Compound	Symmetry	Functional	Remark	Formation energy [eV per atom]
Ag1 B1 Se1 Te1	I212121, No. 24	OFR2	-	0.01
Hf2 Rh1 Ru1	Fm-3m, No. 225	RPA@r2SCAN	-	-0.80
CuCdI3	C2/m	rVV10	-	-0.69
Al2 Ir1 Rh1	Cmme, No. 67	PET-OMAD-S (machine-learned potential)	-	-0.73
Pb2Cd2SeTe3	Pm	MS0	-	-0.37
ordered AgSn0.5Ge0.5Cl3	R3, No. 146	PBEsol	-	-0.73
Mo2RuRh3Si2	I4mm	MS-PBEl	-	-0.50
Hf2AsP	R3m	HSE06	doubtful: it includes the strain energy of another functional's geometry	-1.31
As2 Ni2 Ti1	P-3m1, No. 164	r2SCAN+rVV10	-	-0.56
AuSbSe2	R-3m	PBEsol	-	-0.01
CuH2N	P-421m	RPA@r2SCAN	-	0.24
Br6 In1 K2 Tl3	C2, No. 5	r2SCAN+SOC	-	-1.31